r²SCAN+rVV10 with HSE06 band edges predicts that cubic LaNi2(111) on a hexagonal tungsten diselenide (0001) substrate (remark: this method failed a lab check: a barrier's change between two metals on one substrate) has a Schottky barrier height for electrons of 0.53 eV and a Schottky barrier height for holes of 0.88 eV.
r²SCAN+rVV10 gives hexagonal yttrium disilicide (11-20) grown on cubic Mo3Ge(111) a W_sep of 3.73 J/m2, a shortest nearest-neighbor distance across the interface of 2.48 Å and a contact potential difference (CPD) of -0.23 eV.
r²SCAN+rVV10 gives thallium(0001) on top of scheelite-structured YLF(112) an interfacial spacing d of 2.63 Å.
r²SCAN+rVV10 gives bilayer CaPS3 (remark: this method failed a lab check: work of separation) a work of separation W_sep of 0.195 J/m2.